First-principles data

compound, space group, case, functional, remark, result
Ca2Y6Ga3Si, I4mm, -, SevenNet-l3i5 (machine-learned potential), doubtful: it relaxed to a cell whose proportions differ from the given one's by over 8%; without LO-TO splitting, maximum zone-center phonon frequency (no LO-TO splitting) 214 1/cm
hexagonal NaTaO₂, "P6₃/mmc, hexagonal", -, r²SCAN+D3(BJ), -, calculated Eg (direct) 2.002 eV
tetragonal VNi₂Ga₃, "P4/mmm, tetragonal", -, r2SCAN, -, mean atomic volume 13 A^3/atom
orthorhombic CsRbAu₂F₈, "Imm2, orthorhombic", -, HSE06, -, formation enthalpy -1.8 eV/atom
BeCdSi2P4, I-4, -, PBEsol, -, minimum optical phonon frequency ω_min at the Γ point (imaginary modes negative) 100.5 1/cm; mean high-frequency relative permittivity 10.75; average lattice thermal conductivity at 300 K 21.11 W/(m K); lattice thermal conductivity perpendicular to the c axis at 300 K 21.85 W/(m K); c-axis phonon thermal conductivity κph at T = 300 K 19.63 W/(m K); orientation-averaged phonon thermal conductivity at 300 K for isotopically pure material 22.15 W/(m K)
Al5Sb3As2, Cm, +1.5% biaxial strain in the (001) plane, r2SCAN, without LO-TO splitting, maximum zone-center phonon frequency (no LO-TO splitting) 341 1/cm
rhombohedral ZnAlPS, "R3m, rhombohedral", -, PBEsol, -, electron effective mass m* 0.20 m0
tetragonal HfPtZnCu, "I-4m2, tetragonal", -, PET-MAD-S 1.6 (machine-learned potential), without LO-TO splitting, maximum zone-center phonon frequency (no LO-TO splitting) 207 1/cm